Calculated properties

According to r2SCAN-D4//ωB97X-D3(BJ), gaseous C2Cl4 (name: tetrachloroethylene) (remark: not checked against measurements) has a vertical detachment energy (VDE) of the anion of 2.94 eV.

At the r2SCAN+rVV10 level, one HCl molecule on free-standing monolayer h-BN with a six-atom hole (one ring) whose 6 rim atoms each carry one H (in its physisorption well) shows a largest atomic shift in the 2D host lattice of 0.46 angstrom and a net spin moment of 0.00 Bohr magnetons.

At the r2SCAN+rVV10 level, Ti-substituted Pca2₁ Hf0.5Zr0.5O2, 6.25% of cation sites (stress-free, one quasi-random Hf15Zr15Ti2O64 cell, uniform polarization reversal through the tetragonal structure) shows a cell volume per cation at the saddle point of 33.45 Å3 and a calculated VBM–CBM gap (at the transition state) of 3.60 eV.

According to r2SCAN, one F atom replacing one O atom in amorphous In-Ga-Zn oxide (In:Ga:Zn atomic ratio 1:1:2) (at an O site originally bonded to Ga at 1.79 Å, Ga at 1.85 Å, Zn at 1.94 Å) (remark: a learned potential made the glass; not checked against measurements; one site in one model) has an energy of the oxygen vacancy filling reaction with half a molecule of F2 (defect charge 0 unfilled and +1 filled, Fermi level at the conduction band minimum, negative if favoured) of -4.08 eV and an energy of the oxygen vacancy filling reaction with half a molecule of F2 (defect charge +2 unfilled and +1 filled, Fermi level at the conduction band minimum, negative if favoured) of -3.76 eV.

At the transition-state theory on r2SCAN+rVV10 level, a single Co adatom on Mo(110) covered by one pseudomorphic Pd layer (remark: not checked against measurements; the added element's arrangement is assumed) shows an adatom hop rate per path along the easy diffusion direction at 25 °C of 2e+06 s⁻¹, an adatom hop rate per path along the easy diffusion direction at 100 °C of 3.4e+07 s⁻¹, an adatom hop rate per path along the easy diffusion direction at 250 °C of 8.7e+08 s⁻¹ and an adatom hop rate per path along the easy diffusion direction at 400 °C of 5.3e+09 s⁻¹.

According to detailed balance with unit sticking on RPBE//rev-vdW-DF2, the HN(CH3)2 adsorbate on the Ni/Si-terminated NiSi(111) facet (remark: the same calculation in rev-vdW-DF2 missed its lab check on binding energies) has a log10 of the rate constant for desorption in s⁻¹ at 200 °C of 10.6, a log10 of the rate constant for desorption in s⁻¹ at 300 °C of 11.7 and a log10 of the rate constant for desorption in s⁻¹ at 400 °C of 12.4.

At the r2SCAN+rVV10 level, Al(NMe2)3 adsorbed on fluorinated α-Al2O3(0001), with 15.3 bridging F per nm² (coverage 0.73 per nm², intact) shows a min. nonbonded d(H···F), H in adsorbate, F in surface of 2.51 angstrom and a largest adsorption-induced change in C-H bond length of 0.011 angstrom.

According to rev-vdW-DF2//r2SCAN+rVV10, the reaction O(surface) + F2(g) → 2 F(surface) + 1/2 O2(g) on F-substituted anatase TiO2(101), with 3.4 O/nm² of the initially bare surface replaced by 2 F per O (1.16 nm² cell) (remark: not checked against measurements) has a coverage-averaged reaction energy, 0 → this coverage of -4.30 eV.